Simulation summary

Compound & System & Functional & Remark & log10 of the relative uptake rate on Cu(111) versus SiO$_2$ at 150 °C & log10 of the relative uptake rate on Cu(111) versus SiO$_2$ at 250 °C & log10 of the relative uptake rate on Cu(111) versus SiO$_2$ at 350 °C \\
\hline
clean Cu(111) vs. amorphous SiO$_2$ with 4.1 OH/nm² & initial uptake of methoxo(methyl)bis(methylcyclopentadienyl)hafnium after the inhibitor butylphosphonic acid (100 Pa; a layer with a one-molecule gap in each cell wherever it stays), gas-phase precursor at a pressure of 10 Pa & transition-state theory on rev-vdW-DF2//r²SCAN+rVV10 (no better than guessing on published processes) & this method missed its lab check on sticking probabilities; first steps on ideal surfaces, not a film's selectivity; one patch of a glass that a learned potential made; the reference surface relaxed to a lower form; the slab has a lower form; this approach missed its lab check on selectivity; uptake on Cu(111) may be too low; uptake on SiO2 is rough & -23.4 & -18.9 & -15.8 \\